{"compound": "NbPd2", "space_group": "Immm", "system": "r2SCAN structure, axes a < b < c", "method": "PBEsol", "ρλ along the a axis at constant λ [×10⁻¹⁶ Ω m²]": 5.96, "ρ₀λ product along b (constant mean free path approximation) [×10⁻¹⁶ Ω m²]": 7.92, "resistivity–mean free path product for transport along c, constant-λ approximation [×10⁻¹⁶ Ω m²]": 15.9, "ρ·λ (constant-MFP model, with ρ taken as 3/Tr σ) [×10⁻¹⁶ Ω m²]": 8.40}
{"compound": "Mo2S2Sb", "space_group": "P21/m", "system": "r2SCAN-relaxed structure, b < a < c", "method": "HSE06", "ρ·λ (constant-MFP model, with ρ taken as 3/Tr σ) [×10⁻¹⁶ Ω m²]": 29.3}
{"compound": "LaMg2Ni", "space_group": "Cmcm", "system": "r2SCAN-relaxed structure, a < c < b", "method": "r2SCAN", "ρλ along the a axis at constant λ [×10⁻¹⁶ Ω m²]": 13.0, "ρ₀λ product along b (constant mean free path approximation) [×10⁻¹⁶ Ω m²]": 35.2, "resistivity–mean free path product for transport along c, constant-λ approximation [×10⁻¹⁶ Ω m²]": 21.3, "ρ·λ (constant-MFP model, with ρ taken as 3/Tr σ) [×10⁻¹⁶ Ω m²]": 19.7}
{"compound": "GeHfIr", "space_group": "Pnma", "system": "r2SCAN-relaxed structure, b < a < c", "method": "r2SCAN", "ρλ along the a axis at constant λ [×10⁻¹⁶ Ω m²]": 23.0, "ρ₀λ product along b (constant mean free path approximation) [×10⁻¹⁶ Ω m²]": 20.2, "resistivity–mean free path product for transport along c, constant-λ approximation [×10⁻¹⁶ Ω m²]": 15.0, "ρ·λ (constant-MFP model, with ρ taken as 3/Tr σ) [×10⁻¹⁶ Ω m²]": 18.8}
{"compound": "Be12Nb", "space_group": "I4/mmm", "system": "r2SCAN lattice parameters and atomic positions", "method": "PBEsol", "ρλ along the a axis at constant λ [×10⁻¹⁶ Ω m²]": 20.0, "resistivity–mean free path product for transport along c, constant-λ approximation [×10⁻¹⁶ Ω m²]": 11.2, "ρ·λ (constant-MFP model, with ρ taken as 3/Tr σ) [×10⁻¹⁶ Ω m²]": 15.9}
{"compound": "TiP-type AsHf", "system": "r2SCAN lattice parameters and atomic positions", "method": "r2SCAN+SOC", "ρλ along the a axis at constant λ [×10⁻¹⁶ Ω m²]": 29.5, "resistivity–mean free path product for transport along c, constant-λ approximation [×10⁻¹⁶ Ω m²]": 48.0, "ρ·λ (constant-MFP model, with ρ taken as 3/Tr σ) [×10⁻¹⁶ Ω m²]": 33.9}
{"compound": "AlMgY", "space_group": "P-62m", "system": "r2SCAN lattice parameters and atomic positions", "method": "r2SCAN+SOC", "ρλ along the a axis at constant λ [×10⁻¹⁶ Ω m²]": 100, "resistivity–mean free path product for transport along c, constant-λ approximation [×10⁻¹⁶ Ω m²]": 40.6, "ρ·λ (constant-MFP model, with ρ taken as 3/Tr σ) [×10⁻¹⁶ Ω m²]": 67.3}
{"compound": "LiMo6S8", "space_group": "R-3", "system": "r2SCAN structure", "method": "r2SCAN+SOC", "ρλ along the a axis at constant λ [×10⁻¹⁶ Ω m²]": 39.4, "resistivity–mean free path product for transport along c, constant-λ approximation [×10⁻¹⁶ Ω m²]": 28.8, "ρ·λ (constant-MFP model, with ρ taken as 3/Tr σ) [×10⁻¹⁶ Ω m²]": 35.1}
{"compound": "BaPd2P4", "space_group": "I4/mmm", "system": "r2SCAN structure", "method": "HSE06", "ρλ along the a axis at constant λ [×10⁻¹⁶ Ω m²]": 36.7, "resistivity–mean free path product for transport along c, constant-λ approximation [×10⁻¹⁶ Ω m²]": 52.0, "ρ·λ (constant-MFP model, with ρ taken as 3/Tr σ) [×10⁻¹⁶ Ω m²]": 40.7}
{"compound": "Cu5Sn2Te7", "space_group": "C2", "system": "r²SCAN geometry, b < c < a setting", "method": "LAK", "remark": "without dispersion, so weakly bound layers or chains may lie too far apart", "ρ·λ (constant-MFP model, with ρ taken as 3/Tr σ) [×10⁻¹⁶ Ω m²]": 43.9}
{"compound": "BaNi2Si2", "space_group": "Cmcm", "system": "r2SCAN structure, axes b < a < c", "method": "r2SCAN+SOC", "ρλ along the a axis at constant λ [×10⁻¹⁶ Ω m²]": 26.9, "ρ₀λ product along b (constant mean free path approximation) [×10⁻¹⁶ Ω m²]": 23.4, "resistivity–mean free path product for transport along c, constant-λ approximation [×10⁻¹⁶ Ω m²]": 24.0, "ρ·λ (constant-MFP model, with ρ taken as 3/Tr σ) [×10⁻¹⁶ Ω m²]": 24.7}
{"compound": "Cu3Sn", "space_group": "P63/mmc", "method": "LAK", "remark": "not checked against measurements", "ρλ along the a axis at constant λ [×10⁻¹⁶ Ω m²]": 9.81, "resistivity–mean free path product for transport along c, constant-λ approximation [×10⁻¹⁶ Ω m²]": 9.86, "directionally averaged resistivity–mean free path product, constant-λ approximation [×10⁻¹⁶ Ω m²]": 9.82}